Calculated properties

We ran PBEsol on NaCuSe (P6$_3$/mmc) and found that its bulk modulus B$_0$ is 43 GPa.